Simulation summary

With HSE12s, we obtain for In5Bi in R32 a calculated bandgap energy of 0.00 eV.
With r2SCAN+rVV10, we obtain for a (100)-oriented ScZn2Ga2 surface in No. 139 (d_slab = 5.9 Å) a calculated bandgap energy of 0.00 eV.
With HSE06, we obtain for a (10-10)-oriented Zr2RuGa3 surface in No. 194 (d_slab = 4.5 Å) a calculated bandgap energy of 0.00 eV.
With r2SCAN+rVV10, we obtain for Pb2SnBr6 in No. 12 a calculated bandgap energy of 2.28 eV.
Calculations on a (100)-oriented MgY2Cu2 surface in No. 127 (d_slab = 7.6 Å) with HSE06 yield a calculated bandgap energy of 0.00 eV.
Calculations on a (010)-oriented LaAuS2 surface in No. 12 (d_slab = 11.5 Å) with HSE03 yield a calculated bandgap energy of 2.18 eV.
Calculations on V4Mo2MnFe in No. 25 with HSE12 yield a calculated bandgap energy of 0.00 eV.
With r2SCAN, we obtain for MgAu2Bi in No. 123 a calculated bandgap energy of 0.00 eV.
Calculations on Pd3Si4 in No. 12 with r2SCAN yield a calculated bandgap energy of 0.00 eV.
Calculations on a (111)-oriented Ca2Rh surface in No. 225 (d_slab = 11.8 Å) with HSEsol yield a calculated bandgap energy of 0.00 eV.
Calculations on TiNb2Si6 in No. 21 with SG4 yield a calculated bandgap energy of 0.00 eV.
Calculations on CaGa2Sn in No. 62 with HISS yield a calculated bandgap energy of 0.00 eV.